{"formula": "La2FeIr4Pb3", "sg": "P-4m2", "xc": "DFT-HSE06", "calculated band gap Eg [eV]": 0.00}
{"formula": "monoclinic copper(III) fluoride", "sg": "No. 12", "case": "strained +3% in shear between [010] and [001]", "xc": "HSE06+D3(BJ)", "calculated band gap Eg [eV]": 3.23}
{"formula": "monoclinic CuNbO₃", "sg": "No. 12", "case": "uniaxial strain ε = +1.5% along [001]", "expt.": "unstrained CuNbO3 (monoclinic, C2/m): band gap 2.0 eV", "xc": "B3LYP", "calculated band gap Eg [eV]": 2.67}
{"formula": "monoclinic scandium digermanide", "sg": "No. 12", "expt.": "ScGe2 (ZrSi2 type): band gap 0 eV (a metal, no gap)", "xc": "DFT (LDA)", "calculated band gap Eg [eV]": 0.00}
{"formula": "triclinic C₂H₇N₃S₂", "sg": "No. 2", "case": "1 GPa", "xc": "DFT (LDA)", "calculated band gap Eg [eV]": 1.36}
{"formula": "CoRh6Au", "sg": "P4/mmm", "xc": "PBEsol+DMFT", "remark": "not the ground state", "calculated band gap Eg [eV]": 0.00}
{"formula": "monoclinic PbCdF₄", "sg": "No. 12", "case": "at the lattice parameters of PbCuF₄", "xc": "DFT-HSE06", "calculated band gap Eg [eV]": 4.16}
{"formula": "KBaAs", "sg": "P-62m", "case": "on the lattice of KBaSb", "xc": "MN12-SX", "calculated band gap Eg [eV]": 0.85}